Simulation summary

| Crystal | Symmetry | System | Method | Remark | Result |
|---|---|---|---|---|---|
| monoclinic CuKH₂O₂ | Pm | - | HSE06 | - | calculated electronic band gap 2.25 eV |
| HfS₂ | - | free-standing 2D crystal, uniaxially strained in-plane by +1.5%, normal to a shortest lattice vector | MACE-MPA-0 (machine-learned potential) | without LO-TO splitting | highest phonon wavenumber at q = 0 (without LO–TO splitting) 321 cm-1 |
| tetragonal GaKSe₂ | I-42d | (001)-plane biaxial strain: +2.4% | r²SCAN | - | (001) out-of-plane strain -3.315 % |
| Ag2PbSi | P63/mmc | - | MACE-MPA-0 (machine-learned potential) | without LO-TO splitting | highest phonon wavenumber at q = 0 (without LO–TO splitting) 169 cm-1 |
| FePtPdNi | Pmm2 | - | PBE | - | mean density of states in a window of roughly ±0.4 eV centred on EF 0.965 states/eV per atom; spin polarization near the Fermi level -53.07 %; maximum local spin moment 3.155 μB |
| trigonal NbSiC₂ | P3m1 | - | MACE-MPA-0 (machine-learned potential) | - | enthalpy of formation 0.07 eV atom⁻¹ |
| Ga3Al2N3As2 | R3m | - | MACE-MPA-0 (machine-learned potential) | - | elastic modulus C44 25.94 GPa; Voigt-Reuss-Hill Poisson ratio ν_VRH 0.348; empirical-model Hv 4.727 GPa; longitudinal acoustic velocity (polycrystalline average) 5.231 km/s; vt (polycrystal) 2.525 km/s; Debye temperature from elastic constants 339.7 K |
| Hf2N2S | P63/mmc | - | r²SCAN | - | static relative permittivity 20.0 |